Relaxed structures from a DFT study of interstitial O near the interface of amorphous SiO2 on amorphous InGaZnO4

They can include metastable forms and reference structures, such as a clean host or a free molecule. Learned potentials proposed many of the starting structures, and made any amorphous part.

A periodic cell (Ga40In40O301Si70Zn40), relaxed in HSE06:
491
Lattice="11 11 0 -11 11 0 0 0 26.3236" pbc="T T T"
O -4.193 15.589 0.006
O -3.413 9.977 0.149
Si -1.722 10.069 0.077
Si 9.29 10.132 0.14
O 7.598 10.006 0.196
O -1.273 11.545 0.358
O -4.318 12.922 0.441
O 6.689 12.936 0.416
O 1.492 7.526 0.51
O 9.716 11.596 0.513
O 4.613 14.783 0.54
O 1.519 18.526 0.529
Zn -2.187 2.21 0.609
Zn 0.387 5.814 0.59
Zn -2.176 13.138 0.625
O -6.403 14.783 0.594
O 2.124 2.516 0.734
Ga -4.749 11.171 0.711
Ga 6.265 11.205 0.743
O 2.148 13.529 0.719
Zn 0.382 16.851 0.662
O -8.855 10.481 0.82
O 2.14 10.496 0.81
In -5.648 5.821 0.901
In 5.333 5.847 0.923
O -1.519 6.079 0.954
O -1.544 17.116 1.039
O -4.394 7.477 1.098
O 6.471 7.578 1.238
O -1.052 9.059 1.181
O -1.056 20.065 1.198
In -2.518 18.676 1.847
In -2.431 7.608 1.871
Ga 0.889 8.713 1.936
Ga 0.917 19.724 1.942
Zn 2.967 3.888 1.989
Zn 2.971 14.891 1.984
O -1.975 3.264 2.206
O 1.019 4.749 2.189
In -9.107 12.019 2.208
In 1.905 12.024 2.203
O -1.969 14.234 2.195
O 1.025 15.744 2.217
O -4.971 10.777 2.469
O 6.037 10.794 2.491
O 4.293 5.422 2.692
Zn -6.397 9.39 2.747
Zn 4.63 9.365 2.749
O 4.304 16.413 2.673
O -8.275 8.478 2.848
O 2.699 8.46 2.841
Ga -0.327 3.614 2.878
Ga -0.329 14.61 2.881
O -0.057 7.478 3.093
O -10.256 10.264 3.123
O 0.736 10.253 3.116
O 0.01 18.49 3.111
O -5.026 13.846 3.197
O 5.973 13.837 3.196
O 0.422 2.012 3.319
O 3.509 10.928 3.348
O 0.416 12.998 3.296
O -7.499 10.95 3.362
O -7.898 13.543 3.447
O 3.102 13.532 3.438
Zn -3.162 13.509 3.493
Zn 7.84 13.508 3.49
O -2.86 8.552 3.655
O 8.141 8.563 3.678
Zn 3.643 7 3.771
Zn -3.603 10.307 3.848
Ga -5.468 15.519 3.799
Ga 5.538 15.512 3.793
Zn 3.652 17.999 3.761
O -3.998 5.612 3.927
Zn 0.785 5.908 3.913
Zn 7.404 10.317 3.875
O -4.003 16.616 3.945
Zn 0.795 16.901 3.938
In -5.974 12.207 4.021
In 5.022 12.198 4.024
Ga 2.231 9.848 4.152
Ga -8.769 9.861 4.17
O -2.458 11.843 4.237
O -5.869 8.215 4.283
O 5.12 8.213 4.301
O 8.543 11.854 4.251
O -0.649 4.528 4.514
O -0.654 15.52 4.515
In -0.375 11.618 4.648
In -0.375 0.622 4.655
In -1.072 8.167 4.778
In -1.054 19.16 4.762
O 2.399 6.134 4.949
Zn -4.174 7.396 4.865
Zn 6.83 7.399 4.88
O 2.422 17.136 4.954
Ga -8.455 13.201 5.179
Ga 2.546 13.202 5.177
O -4.844 10.893 5.267
O 6.155 10.895 5.282
In -2.598 4.949 5.38
O -9.275 11.558 5.401
O 1.724 11.559 5.389
In -2.6 15.946 5.387
O -6.253 15.576 5.465
O 4.754 15.572 5.459
O -3.706 14.163 5.589
O 7.294 14.17 5.594
O -8.378 9.017 5.718
O 2.601 9.015 5.712
O -0.477 9.843 5.715
O -0.468 20.838 5.708
O -2.426 6.959 5.831
O -2.401 17.955 5.833
O -6.757 12.878 5.908
O 4.241 12.876 5.904
Zn -5.945 9.318 5.986
Zn 5.057 9.318 5.991
O 0.172 7.024 6.108
O 0.191 18.019 6.103
O -0.896 1.863 6.312
O 1.859 3.556 6.267
Zn -0.137 3.657 6.341
Ga 3.138 4.974 6.294
O -0.9 12.859 6.304
O 1.859 14.562 6.253
Zn -0.135 14.652 6.341
Ga 3.148 15.974 6.3
In -3.075 12.252 6.358
In 7.928 12.261 6.368
Ga 1.876 7.527 6.525
Ga 1.893 18.527 6.526
Ga -5.362 14.523 6.743
Ga 5.641 14.524 6.743
O -4.772 7.956 6.975
O 6.242 7.952 6.966
In 1.991 10.485 7.249
O -1.56 4.792 7.289
In -9.002 10.485 7.259
O -1.553 15.788 7.291
O 2.98 6.376 7.451
Ga -0.991 6.628 7.517
O -2.834 10.519 7.462
O 8.176 10.521 7.458
O 3.001 17.381 7.457
Ga -0.986 17.63 7.503
Zn -0.966 9.83 7.596
O 4.24 10.147 7.569
O -6.753 10.153 7.571
Ga 4.498 11.968 7.647
O -4.876 12.841 7.603
O 6.12 12.841 7.605
Zn -0.957 20.827 7.587
O -4.418 4.908 7.684
Ga -6.501 11.974 7.651
O -4.407 15.908 7.672
Ga -3.475 8.854 7.902
Ga 7.535 8.855 7.895
O -7.011 14.888 7.904
O 3.985 14.887 7.9
O 1.586 8.622 8.19
O -8.261 12.259 8.177
O 2.737 12.256 8.171
O 1.592 19.622 8.19
Zn -0.643 1.653 8.342
O -1.785 8.129 8.262
Zn -0.643 12.654 8.338
O -1.776 19.13 8.261
Zn -5.299 6.626 8.394
Zn 5.717 6.622 8.392
O -10.689 10.979 8.447
O 0.31 10.981 8.444
O -2.519 13.228 8.442
O 8.479 13.229 8.443
Ga 2.388 3.016 8.461
Ga 2.392 14.012 8.465
Ga -3.037 4.03 8.602
Ga -3.033 15.029 8.601
O 0.556 3.252 8.741
O 0.56 14.252 8.735
O 0.362 6.162 8.788
O 0.368 17.164 8.781
In 2.301 6.963 9.401
Ga -4.195 12.489 9.398
Ga 6.8 12.486 9.4
In 2.3 17.964 9.405
O -6.64 7.639 9.509
O 4.363 7.629 9.488
O -4.15 9.128 9.608
O 6.854 9.124 9.599
Ga -0.213 4.676 9.661
In -6.245 9.621 9.715
In 4.756 9.61 9.716
O -5.972 11.717 9.676
O 5.027 11.708 9.675
Ga -0.209 15.679 9.653
Zn -6.175 15.075 9.823
Zn 4.828 15.085 9.824
O -2.046 4.875 9.931
O -4.377 14.307 9.926
O 6.621 14.304 9.93
O -2.041 15.876 9.929
Zn 0.927 9.632 9.984
Zn 0.928 20.637 9.986
O -7.883 14.01 10.253
O 3.125 14.005 10.253
O -4.685 6.137 10.428
O -4.678 17.14 10.422
O 3.51 5.55 10.568
O 3.509 16.552 10.567
O -8.133 10.12 10.75
O 2.868 10.114 10.75
O -3.332 11.728 10.828
O 7.669 11.722 10.825
In -2.649 9.705 10.899
In 8.36 9.697 10.884
O -0.685 10.341 10.852
O 10.319 10.344 10.858
In -7.834 12.117 11.012
In 3.17 12.111 11.014
O 1.406 7.981 11.091
O 1.405 18.989 11.094
Ga -3.054 5.828 11.218
Ga -3.045 16.834 11.214
O 0.549 4.959 11.322
Ga -6.2 6.73 11.312
Ga 4.803 6.722 11.303
O 0.556 15.959 11.314
O -1.212 2.489 11.444
O -1.211 13.488 11.434
Zn 2.384 4.278 11.53
Zn 2.387 15.272 11.527
O -1.999 7.252 11.674
O -1.989 18.26 11.664
In 7.761 13.647 11.806
In -3.237 13.652 11.807
Ga -0.389 0.883 11.864
Ga -0.387 11.884 11.854
O 1.306 1.576 12.006
O 4.782 8.476 12.033
O 1.309 12.575 11.999
O -6.231 8.48 12.068
In 0.148 6.891 12.343
In 0.154 17.892 12.339
O -5.25 13.493 12.355
O 5.747 13.493 12.356
Zn -0.412 3.821 12.618
O -3.375 4.618 12.574
Zn -0.409 14.819 12.605
O -3.381 15.625 12.565
In -8.281 8.904 12.729
In 2.726 8.893 12.72
O -3.407 9.486 12.812
O 7.605 9.474 12.799
O 4.598 5.705 13.07
O -7.361 12.132 13.076
O 3.638 12.13 13.082
O 4.608 16.695 13.055
O 2.221 6.847 13.383
O -1.043 11.03 13.416
O 9.957 11.024 13.426
O 2.229 17.844 13.374
O 2.491 4.162 13.461
Zn -2.471 7.895 13.521
Ga -5.222 9.195 13.53
Ga 5.806 9.169 13.495
Si -5.851 12.538 13.547
Si 5.155 12.529 13.543
O 2.499 15.158 13.46
Zn -2.454 18.888 13.52
O 5.961 11.119 13.649
O -0.751 16.48 13.625
O -0.726 5.479 13.653
O -0.577 8.366 13.682
O 1.394 10.1 13.743
O -5.04 11.132 13.672
O -0.566 19.365 13.699
O -9.603 10.111 13.762
Zn -3.061 11.203 13.765
Zn 7.938 11.189 13.755
Si 3.152 5.615 13.895
In -5.01 15.224 13.887
In 5.999 15.218 13.898
Si 3.164 16.613 13.88
In 1.943 2.057 14.011
O -2.73 13.104 14.014
In 1.943 13.052 14.012
O 8.262 13.083 14.008
Si -0.138 9.852 14.135
O -0.098 13.674 14.137
O -0.106 2.675 14.15
Si -0.135 20.854 14.153
O -4.305 7.775 14.415
O 6.726 7.755 14.407
O -6.889 9.224 14.519
O 4.161 9.157 14.485
O -5.849 13.545 14.78
O 5.164 13.529 14.784
Si -1.498 2.532 14.976
Si -1.481 13.535 14.979
Si -1.209 5.436 15.191
Si -1.181 16.447 15.181
O -2.306 6.63 15.409
O -2.287 17.623 15.435
O -1.879 4.009 15.536
O -4.612 5.318 15.521
O 3.454 5.634 15.484
O -4.592 16.299 15.515
O 3.495 16.642 15.46
Si -3.949 6.737 15.625
O -1.816 15.014 15.564
Si -3.933 17.718 15.626
O -0.628 9.985 15.691
O -0.61 21.001 15.712
Si 4.144 9.647 16.039
O 2.053 12.945 15.997
O -8.876 12.981 15.984
O 0.065 5.668 16.137
Si -6.912 9.693 16.084
O 0.137 16.736 16.055
O -1.237 1.529 16.21
O -1.234 12.509 16.197
O -5.605 10.618 16.286
O 5.444 10.575 16.263
O 2.821 10.469 16.384
O -8.229 10.496 16.534
O -3.092 10.781 16.459
O 7.931 10.773 16.485
Si -1.479 10.975 16.636
Si 9.538 10.994 16.654
Si 3.621 5.115 17.013
Si 3.673 16.128 16.987
O -4.279 7.41 17.053
O 6.709 7.377 17.053
O 4.29 8.439 17.083
O -6.717 8.453 17.084
Si 2.516 11.898 17.095
O -6.59 14.732 17.073
O 4.425 14.724 17.054
Si -4.47 11.201 17.247
Si -8.507 11.982 17.159
Si 6.543 11.179 17.256
O -4.669 12.795 17.423
O 6.336 12.775 17.434
O 2.123 4.961 17.631
Si 0.603 5.505 17.635
O 2.172 16 17.595
Si 0.667 16.569 17.556
Si -5.675 7.508 17.869
Si 5.316 7.478 17.873
O 3.818 12.368 17.947
Si 4.962 13.502 17.933
O 4.54 17.108 17.94
O 4.493 6.101 17.962
O -7.193 12.413 18.02
Si -6.026 13.528 17.959
O -1.06 10.688 18.16
O 9.958 10.746 18.181
O 1.402 11.607 18.221
O -9.701 11.91 18.248
O 0.617 18.037 18.238
O 0.575 6.991 18.281
O -0.324 15.577 18.36
O -0.381 4.539 18.491
O -4.504 10.537 18.721
O 6.479 10.517 18.73
Si 0.014 11.574 18.992
O -0.643 13.034 19.033
Si -0.064 0.7 19.053
O -0.908 2.063 19.268
O -5.235 8.093 19.323
O 5.765 8.063 19.323
O -5.659 14.098 19.436
O 5.249 14.058 19.433
Si -0.634 14.534 19.537
O 2.604 8.091 19.613
O 2.617 19.191 19.564
Si 1.16 7.366 19.721
Si 1.203 18.413 19.68
Si -0.654 3.569 19.752
Si -5.111 9.62 19.893
Si 5.877 9.588 19.896
O -2.175 14.678 20.137
O 4.349 9.943 20.322
O -6.63 9.996 20.327
O 3.113 3.987 20.48
O 0.169 8.373 20.502
O -10.757 11.026 20.478
O 0.233 11 20.476
O 2.958 14.812 20.506
O 1.482 17.057 20.496
O 0.193 19.381 20.489
O 1.347 6.011 20.563
O 0.643 3.506 20.7
O -1.895 4.1 20.672
O 0.411 14.7 20.736
Si -6.304 14.842 20.695
Si 4.562 14.791 20.678
Si -7.666 8.879 20.847
O 5.024 16.341 20.822
O 5.242 5.356 20.908
Si 3.332 8.82 20.866
O -2.201 15.81 21.032
Si 1.761 4.563 21.109
Si 1.683 15.592 21.102
O -4.252 9.806 21.237
O 6.729 9.768 21.248
Si 0.599 9.696 21.341
Si 0.601 20.714 21.328
O -6.971 7.706 21.734
O -8.822 9.625 21.693
O 2.176 9.58 21.703
O 4.054 7.667 21.762
Si -6.073 6.401 22.034
O -6.04 13.992 22.043
O 4.921 14.005 22.039
Si 4.988 6.397 22.112
Si -2.201 3.966 22.254
O -4.564 6.871 22.328
O 6.45 6.914 22.527
O 7.505 14.048 22.503
Si -2.293 15.12 22.524
O 1.871 4.726 22.704
O -0.182 9.758 22.732
O -3.494 14.079 22.659
O 1.831 15.782 22.693
O -0.184 20.761 22.716
O -2.167 8.033 22.808
Si -4.237 10.368 22.77
Si 6.757 10.374 22.765
O -4.912 11.832 22.908
O 6.072 11.837 22.855
O -0.882 3.419 23.004
O -2.478 5.413 22.985
Si 6.087 13.433 22.985
O -2.149 19.042 22.981
O -2.66 10.602 23.101
O 8.338 10.623 23.072
Si -4.926 13.427 23.051
O -0.905 14.532 23.074
Si -3.21 6.866 23.168
O 4.298 16.6 23.32
O 4.312 5.569 23.356
Si -1.593 9.439 23.403
Si 9.426 9.501 23.445
Si -3.25 17.973 23.434
O -2.569 16.457 23.451
O -4.903 9.33 23.788
O 6.11 9.373 23.827
Si 2.856 5.089 23.912
Si 2.849 16.106 23.89
O 5.768 13.889 24.509
Si -0.478 3.462 24.575
O -5.3 13.87 24.565
Si -0.461 14.485 24.644
O 2.295 6.395 24.709
O 2.307 17.393 24.723
O 0.686 2.378 24.84
O 2.9 3.742 24.822
O -3.504 6.906 24.771
O 0.702 13.385 24.829
O 2.916 14.739 24.772
O -1.35 9.358 24.99
O -3.541 18.071 25.023
O -1.288 20.537 25.021
O -8.208 9.121 25.073
O 2.8 9.13 25.072
O -8.058 11.96 25.103
O 2.961 11.967 25.093
O -0.152 4.954 25.161
O -1.911 3.203 25.324
O -0.12 15.949 25.274
Si 2.196 2.394 25.441
Si 2.216 13.407 25.425
O -1.89 14.199 25.388
In -2.345 5.301 25.601
In -4.856 8.467 25.605
Si 2.686 7.619 25.699
In 6.052 8.554 25.682
In -2.346 16.284 25.712
Si 2.707 18.615 25.708
Si -7.861 10.516 25.872
Si 3.137 10.53 25.871
Si -5.103 14.232 26.128
Si 5.921 14.241 26.077
O -6.74 7.308 26.178
O 4.231 7.306 26.178
O -4.159 4.581 26.304
O -6.248 10.345 26.29
O 4.753 10.362 26.315
